First-principles data

[r2SCAN molecular dynamics] initially bare Al(111), then modified (added O: 1.2 per nm²), recoil ejection of AlO from the surface, kick along the outward normal to the group AlO as a whole with ligands that it shared with its neighbours, which has 9 Al-Al and 2 O-Al bonds to the surface and whose Al lies 0.76 Å below the highest atom, 0.83 nm² cell at 0 K, one trajectory after a recoil of 11.1 eV: atomic-sphere magnetic moment of the AlO group at t = 65.92 fs = 0.00 μB, atomic-sphere magnetic moment of the AlO group at t = 79.43 fs = 0.00 μB, atomic-sphere magnetic moment of the AlO group at t = 97.04 fs = 0.25 μB, atomic-sphere magnetic moment of the AlO group at t = 114.08 fs = 0.35 μB